We ran TASK on O vacancy in the vicinity of the a-InGaZn4O7/a-Al2O3 interface (5.1 Å into the amorphous Al2O3 from interface 2, at a site bonded to 3 Al) (remark: one site in one model; one charge is only metastable; the same calculation in HSE06 missed its lab check) and found that its Et − Ev (+1/0), a-InGaZn4O7 is 2.85 eV.